compound  case  theory  shortest Cu-Rh distance from the solute [Å]  Bader charge of the Cu solute [e]  Voronoi volume of the Cu solute [Å³]
Cu at the Σ7 symmetric tilt GB with (321) boundary plane and [-111] rotation axis in fcc Rh  most stable solute configuration, Γ = 1/0.81 atoms/nm²  r²SCAN  2.45  0.17  13.6